Calculated properties

| compound | system | theory | remark | In-F separation at the saddle point (bond formed in the reaction) [Å] | F-H separation at the saddle point (bond formed in the reaction) [Å] | O-H separation at the saddle point (bond formed in the reaction) [Å] | F–H distance at the saddle point, shorter of two bonds broken by the reaction [Å] | F-H interatomic distance at the saddle point, longer of two bonds the reaction breaks [Å] | lower bound on the imaginary frequency of the transition state [cm⁻¹] |
|---|---|---|---|---|---|---|---|---|---|
| F-terminated bixbyite In$_2$O$_3$(111) (10.1 F nm⁻²) | etch step *InF4 + *O + HF(g) + HF(g) → *InF4-F + *O-H + HF(g) (HF splitting its H-F bond over InF4 and O, with a second HF as the proton's relay), surface unit cell of 1.78 nm² | r2SCAN+rVV10 | the saddle covers only a later part of the step; the saddle may be that of another motion; the surface has many forms, and lower ones may exist | 2.04 | 1.02 | 0.97 | 1.35 | 1.77 | 57 |